Simulation summary

Formula; Space group; Case; Method; Result
Cs1 Na2 Se3 Ta1 Te1; Cm; -; DFT (r2SCAN); theoretical E_g (direct) 2.050 eV
Hf1 S3 Se5 Zr3; Cm; strained +4.5% in shear between [010] and [100]; HLE16; theoretical E_g (direct) 0.848 eV
Al2 Ga2 P3 Sb1; Cm; -; LAK; theoretical E_g (direct) 1.373 eV
Ca6 Li1 N3 Na2 Se3; C2/m; -; hybrid DFT (HSE06); theoretical E_g (direct) 1.787 eV
C8H6N2O2S4; P-1; -; RS-DDH; theoretical E_g (direct) 2.486 eV
Al2STe2; Imm2; -; DD-r2SCANH; theoretical E_g (direct) 3.769 eV
C4 Si3 Zr1; Amm2; -; sX-LDA; "theoretical E_g (direct) 2.188 eV; directionally averaged hole effective mass (harmonic mean) 1.192 m_e"
Mg2 Se2 Sn3 Te3; Immm; (001)-plane biaxial strain: -1.5%; DFT (LDA); theoretical E_g (direct) 0.462 eV
Hg5 Mg3 S8; R3m; at p = 3 GPa; SCAN+rVV10; theoretical E_g (direct) 0.588 eV
Cd6 Mg2 S5 Se3; P3m1; in the Mg2Zn6S5Se3 lattice; optB88-vdW; theoretical E_g (direct) 1.370 eV
Fe3 Hf1 P2 Ti1; R3m; -; DFT (LDA); theoretical E_g (direct) 0.863 eV
La1 Nb1 O6 Sr2; C2/m; -; SCAN+rVV10; theoretical E_g (direct) 3.923 eV